DFT results

| Crystal | Symmetry | Case | Functional | Remark | Average electron effective mass [m0] | experiment |
|---|---|---|---|---|---|---|
| MgZnO₂ | Cm | uniaxial [001] strain of +4.5% | PW91 | - | 0.26 | - |
| CdZnTeSe | R3m | strained +1.2% in shear between [11̄00] and [0001] | GGA-PBEsol | - | 0.07 | - |
| Cu₂SiP₂Cl₂ | Fmm2 | - | WC | doubtful | 0.40 | - |
| LiAlTe₂ | I4̄2d | - | GGA-PBEsol | - | 0.38 | - |
| rock-salt NaBr | Fm3̄m | - | WC | - | 0.31 | - |
| BaSr₃F₈ | R3̄m | -0.5% (0001) biaxial strain | GGA-PBEsol | - | 0.50 | - |
| In₂S₂Te | I4₁md | - | GGA-PBEsol | - | 0.20 | - |
| Pb3ZrHf2O9 | P4mm | - | GGA-PBEsol | - | 0.32 | - |
| HfTiO₄ | Pc | uniaxial [001] strain of -1.5% | r2SCAN meta-GGA | doubtful | 2.95 | - |
| In6GaAlN8 | P3m1 | -4.5% uniaxial strain along [0001], other dimensions held | GGA-PBEsol | - | 0.07 | - |
| Pb₂SnTiO₆ | P4mm | - | GGA-PBE | - | 0.46 | - |
| 4H-Si | P63/mmc | +1% biaxial strain in the (11-20) plane | rSCAN | - | 0.31 | unstrained Si (phase not stated): electron mass 0.19 m_e (light electrons (smaller of two masses)) |
| Sc3InAl2N6 | Cm | -0.75% biaxial strain in the (001) plane | r2SCAN+D3(BJ) | - | 0.49 | - |
| GeSi₃O₈ | C2 | -1% (001) biaxial strain | rev-vdW-DF2 | - | 0.57 | - |
| Sr₂NF | R3̄m | - | GGA-PBE | - | 0.33 | - |
| Zn2ZrTiO6 | C2/m | +2% biaxial strain in the (001) plane | GGA-PBEsol | - | 1.16 | - |
| 21R-SiC | - | - | GGA-PBE | - | 0.53 | SiC (alpha, wurtzite, P63mc): electron mass 0.6 m_e (300 K) |
| MgHgAs₂O₇ | C2 | - | PBE+D3 | doubtful: the cell isn't fully relaxed | 0.31 | - |
| alpha-Ga4GeO8 | C2/m | +1% biaxial strain in the (010) plane | PBE+D3 | - | 0.25 | - |
| ZrPtS2Se2 | - | sheet, +1.6% biaxial strain in its plane | GFN1-xTB (tight binding) | doubtful | 0.65 | - |
| YInSi₂O₇ | C2 | - | r2SCAN meta-GGA | - | 0.47 | - |
| CdSnSi2O7 | C2 | +0.75% biaxial strain in the (001) plane | GGA-PBE | - | 0.35 | - |
| CdMg5Te6 | C2 | +2% uniaxial strain along [010] | r2SCAN meta-GGA | - | 0.35 | - |
| γ-WO₃ | - | - | DFT-LDA | - | 0.40 | electron mass 0.9 m_e (298 K, approximate value) |
| Mg₂CdZnO₄ | Imm2 | - | PBE+D3 | - | 0.21 | - |
| GeSi₂O₆ | C2 | uniaxial [001] strain of -2.4% | GGA-PBEsol | - | 0.53 | - |
| 8H-ZnS | P63mc | +1.6% biaxial strain in the (0001) plane, other dimensions held | DFT-LDA | - | 0.16 | unstrained ZnS (phase not stated): electron mass 0.28 m_e (300 K) |
| Ge2SbScTe5 | P3m1 | -1% uniaxial strain along [1-100] | GLLB-SC | - | 0.47 | - |
| HgZn₅Te₆ | Cm | - | DFT-LDA | - | 0.06 | - |
| BiAs₃Se₃Te₃ | - | 2D sheet | rSCAN | doubtful | 0.13 | - |
| NaLiS₂ | P3m1 | +1.5% (0001) biaxial strain | WC | - | 0.56 | - |
| CsSrBr₃ | Cm | - | GGA-PBEsol | - | 0.36 | - |